- amorphous oxide with a metal composition of In:Ga:Zn = 3:2:1, O atom (bonded to 1 Ga and 2 Zn at 1.80 to 1.92 Å), melt-quench model no. 5, without defects: HSE06 on r2SCAN geometries (remark: such values missed their lab check; a learned potential made the glass) ¹⁷O quadrupolar coupling constant C_Q 5.61 MHz
- wurtzite AlN [P63mc], Sb on N's site, net spin 2 μB at charge +2 and 1 μB at charge +1: HISS (remark: the spin is unsure; such values missed their lab check) emission FWHM at 0 K for electron capture in charge state +2 0.53 eV, PL band width W(0 K) for hole capture by the +1 state 0.50 eV
- amorphous In-Zn oxide (In:Zn = 1:3), Zn atom (bonded to 4 O; 3.00 Å from the defect) at an O vacancy holding two H (charge 0; as two H on metals; the missing O was bonded to 3 In and 1 Zn; nearest metals In at 1.7 Å, Zn at 2.3 Å, In at 2.4 Å, In at 2.7 Å and In at 3.6 Å): r2SCAN meta-GGA (remark: not checked against measurements; a learned potential made the glass; with the core hole its sign may differ) initial-state Zn 1s binding energy relative to the average for zinc in the defect-free film -0.04 eV, initial-state chemical shift of the Zn 1s XPS binding energy from the same atom's defect-free value 0.02 eV
- the gas-phase ion-pair formation e⁻ + Hf(NMe2)(OH) → Hf(OH)⁻ + NMe2⁺ (rearranged) + e⁻: PBE0-D3(BJ)//ωB97X-D3(BJ) (remark: not checked against measurements) thermochemical threshold Eth(0 K) 9.61 eV
- SiHCl3 adsorbed on Si-terminated PtSi(011) (axes b < a < c) precovered with 6.3 Cl per nm², 1.58 nm² cell: rev-vdW-DF2 (remark: this method missed its lab check on clean surfaces) E_ads (negative if bound) -0.31 eV, ΔE_ads relative to the clean surface (positive = weaker adsorption) 0.06 eV
- clean rutile TiO2(110) surface, Si atom (in SiH3; bonded to 3 H, and to O of the surface) of the adsorbed product of the step SiH3(NiPr2) → SiH3* + NiPr2*, coverage 0.87 × 10¹⁴ cm⁻²: r2SCAN ΔSCF on r2SCAN+rVV10 geometries (remark: not checked against measurements; the product may have lower forms) chemical shift of the silicon 2p3/2 binding energy relative to silicon bound to 3 H and N in SiH3(NiPr2) vapour 0.69 eV, ΔEi of the Si 2p3/2 level w.r.t. Si bonded to 3 H and N in gaseous SiH3(NiPr2) 2.00 eV, ΔEFS for Si 2p3/2 relative to Si bonded to 3 H and N in gaseous SiH3(NiPr2) -1.31 eV
- TiSi [Pnma], Li on Si's site, rich limits set by the pure elements or spontaneous vacancies, ignoring other compounds: r2SCAN meta-GGA (remark: not checked against measurements) Li impurity formation energy in the Ti-rich limit, referenced to bulk Li 0.58 eV, Li impurity formation energy in the Si-rich limit, referenced to bulk Li 2.19 eV
- amorphous oxide with a metal composition of In:Ga:Zn = 1:3:6, O atom (of a hydroxyl; neighbours Zn at 2.01 Å (which has 4 O), In at 2.24 Å (4 O); H at 0.980 Å; 0.98 Å from the defect) at interstitial H (charge -1; as a hydroxyl; nearest metals Zn at 2.5 Å, Zn at 2.6 Å, In at 2.7 Å, In at 2.8 Å and In at 3.1 Å): HSE06 on r2SCAN geometries (remark: such values missed their lab check; a learned potential made the glass; metals trap two of the electrons, and in HSE06 such forms are almost never as stable as charge +1) ¹⁷O quadrupolar coupling constant C_Q -5.02 MHz, asymmetry parameter of the nuclear quadrupole interaction 0.83
- surface reaction WO(OH)Cl2* + H* ⟶ WOCl2* + H2O* on the W(110) slab: optB88-vdW//rev-vdW-DF2 (remark: the same calculation in rev-vdW-DF2 missed its lab check; the path's real top is probably higher; only an estimate, as no saddle converged; further bonds break past the saddle) activation energy Ea (reference: reactants adsorbed separately) 1.25 eV
- interstitial O atom in the vicinity of the a-HfO2/a-In2O3 interface, 0.0 Å into the amorphous HfO2 from interface 1, bonded to 1 Hf + 2 O at charge +2, bonded to 2 Hf + 1 In at charge -2, Fermi level at the VBM of amorphous In2O3, against O2 molecules: HISS (remark: one site in one model; not checked against measurements) ΔHf (q = +1) -0.85 eV, ΔHf (q = 0) 0.59 eV, ΔHf (q = -2) 5.32 eV
- hexagonal La2O3 [P-3m1], Si on La's site next to interstitial O, charge 0, spin 1/2, about C1 symmetry, nucleus: La with 7 O at 2.35 to 2.74 Å, 2.64 Å from the atom with the most spin, mean of 2 alike: HSE06 hybrid DFT (remark: this charge is never the stable one) spin density integrated over the atom's Voronoi cell -0.003 electrons, d-projected spin magnetization within the atom's PAW sphere -0.002 electrons
- amorphous In-Ga oxide (In:Ga = 2:1), In atom (with a share of the trapped electrons; neighbours O at 2.16, 2.25, 2.25 and 2.27 Å; nearest metal In at 2.86 Å; 1.89 Å from the defect) at an O vacancy holding one H (charge -1; as H on metal; the missing O was bonded to 3 In and 1 Ga; nearest metals In at 1.9 Å, Ga at 2.1 Å, In at 2.1 Å, In at 2.6 Å and In at 3.3 Å): r2SCAN meta-GGA (remark: not checked against measurements; a learned potential made the glass; the structure isn't a minimum in HSE06; it may ionize in a larger cell; metals trap two of the electrons, and in HSE06 such forms are almost never as stable as charge +1; without the cell's charged background, about 0.2 eV higher per unit of positive charge; with the core hole its sign may differ) initial-state In 1s binding energy relative to the average for indium in the defect-free film 0.43 eV, initial-state chemical shift of the In 1s XPS binding energy from the same atom's defect-free value -0.06 eV